First-principles data

compound & space group & case & functional & remark & result \\
\hline
RhLiRb2H6(11-20) surface & P-3m1, #164 & 11.8 Å thick & HISS & - & electron affinity 1.43 eV \\
tetradymite Bi2Te2S & - & arsenic-for-bismuth substitution, 1-in-14 replacement & HSEsol+SOC & - & calculated gap between filled and empty levels 0.173 eV \\
GaTiSr2O6 & Fm-3m, #225 & neutral strontium vacancy, 30-atom supercell & DFT (r2SCAN) & - & mean outward shift of the defect site's first shell of neighbours 0.052 Å; largest shift of a host atom 0.100 Å \\
ordered In0.5Al0.5P0.25Sb0.75(010) surface & Cm, #8 & 4.4 Å thick & hybrid DFT (HSE06) & - & ionization potential 5.54 eV \\
Heusler AlNi2Hf & Fm-3m, #225 & neutral aluminum-on-nickel antisite, relative to the pure elements, supercell of 32 atoms & WC & doubtful: it includes the strain energy of another functional's geometry & formation energy 0.96 eV \\
BaAgSn6 & P4/mmm & - & DFT (r2SCAN) & - & lattice constant a 4.885 Å; lattice constant c 10.22 Å; density 6.518 g/cm³; mean distance to the nearest neighbour 3.101 Å; mean distance from Ba to its 16 nearest neighbours 3.991 Å \\
V3S2 & I4/mmm, #139 & two-dimensional crystal, 1 layer thick & r2SCAN+rVV10 & - & formation energy -0.83 eV/atom \\
ZnGa3Al12 & P4/mmm & neutral Al vacancy (site 4 of 5), 32-atom cell & DFT (LDA) & - & density of states within about 0.4 eV of the Fermi level 0.401 states/eV per atom \\
Zn2Sr2Sb2O & P6_3/mmc, #194 & aluminum-for-zinc substitution, 1-in-12 replacement & r2SCAN+D3(BJ) & doubtful: it includes the strain energy of another functional's geometry & substitution energy 0.22 eV \\
BiKSTe(11-20) surface & R3m, #160 & 4.3 Å thick & hybrid DFT (HSE06) & - & calculated smallest direct gap 2.745 eV \\
RhLi3H4 & Cmcm, #63 & neutral hydrogen vacancy (site 2 of 2), relative to the pure elements, supercell of 48 atoms & DFT (LDA) & doubtful: it includes the strain energy of another functional's geometry & formation energy 1.77 eV \\
AlTi2C MAX phase & - & iridium-for-aluminum substitution, 1-in-8 replacement & r2SCAN+D3(BJ)-ATM & - & density of states within about 0.4 eV of the Fermi level 0.493 states/eV per atom \\
ordered In0.25Al0.75P & R3m, #160 & thallium-for-indium substitution, 1-in-4 replacement & DFT (r2SCAN) & - & substitution energy 1.17 eV \\
In3Au6Sb2(001) surface & P2_1/c, #14 & 9.8 Å thick & DFT-PBEsol & doubtful: the cells may differ in a second way, such as a distortion that only some of them made, so their differences needn't come from the stated change & density of states within about 0.2 eV of the Fermi level 0.379 states/eV per atom \\
ordered Ba0.5Sr0.5Te(110) surface & P4/mmm, #123 & 6.8 Å thick & DFT (LDA) & - & ionization potential 4.65 eV \\
AlCoIrTi & F-43m, #216 & ruthenium-for-iridium substitution, 1-in-8 replacement & AM05 & - & density of states within about 0.4 eV of the Fermi level 0.533 states/eV per atom; spin polarisation near the Fermi level 35.69 %; net spin moment of the cell 7.06 μB; largest spin moment on one atom 0.873 μB \\